DFT-r2SCAN predicts that Hf2CTe in P63/mmc has a plasma energy of 3.44 eV, a Fermi velocity vF (rms) of 6.77 ×10⁵ m/s, a ρλ of 28.8 ×10⁻¹⁶ Ω m², a lowest Drude plasma frequency of 2.84 eV, a maximum plasma frequency of 3.71 eV and a product of resistivity and electron mean free path along the most favourable axis of 24.4 ×10⁻¹⁶ Ω m².

DFT-r2SCAN predicts that the La-Rh-Cu compound LaRhCu in Imma has a Re(ε) at 633 nm of 3.1 and an imaginary relative permittivity (2nk) at 633 nm of 21.

DFT-HSE06 predicts that zinc iron tungsten oxide (Zn₂FeWO₆) in P1 has a theoretical direct gap Eg^dir of 2.06 eV and a theoretical SOC-corrected band gap of 1.99 eV.

DFT-r2SCAN predicts that Fe in P63/mmc has a PDOS(EF) of iron 3d orbitals per eV per atom of Fe of 0.62.

r2SCAN+rVV10 gives C9H14N2O6 in P21 a theoretical direct gap Eg^dir of 4.77 eV.

DFT-r2SCAN predicts that the Fe-Ni-Cu compound FeNi₅Cu₂ in I4/mmm has a PDOS(EF) of iron 3d orbitals per eV per atom of Fe of 0.31, a PDOS(EF) of nickel 3d orbitals per eV per atom of Ni of 0.56 and a PDOS(EF) of copper 3d orbitals per eV per atom of Cu of 0.17.

r2SCAN+rVV10 predicts that barium lanthanum zinc selenide (Ba₂LaZnSe₅) in Cmc2₁ has a formation enthalpy of -1.84 eV atom⁻¹.

r2SCAN+U predicts that Cu₂V₃W(PO₄)₆ in P1 has a theoretical Eg of 0.00 eV.